Computed values

Mo2 Nb1 V1 W1 (No. 11) by r²SCAN → worst-axis ρ0λ 9.83 ×10⁻¹⁶ Ω m²